r2SCAN+rVV10 run on α-cristobalite SiO2(101) with 4.9 single silanols per nm², reaction O-SiH2(NHtBu)* → O-SiH2(NH2)* + Me2C=CH2 (alkene elimination; following O-H* + SiH2(NHtBu)2 → O-SiH2(NHtBu)* + tBuNH2; the grafted Si is bonded to one O of the surface), 1.63 nm² cell finished: q_Bader of the reacting O atom at the TS = -1.51 e, q_Bader of the reacting N atom at the TS = -1.48 e